Calculated properties

We ran GGA-PBEsol on SnAgRhZr [F-43m] and found that its DOS near E_F (about ±0.2 eV) is 0.288 states/eV per atom, its average Fermi velocity is 2.762 10⁵ m/s, its second-order elastic constant C11 is 149.3 GPa, its second-order elastic constant C12 is 159.3 GPa and its second-order elastic constant C44 is 59.08 GPa.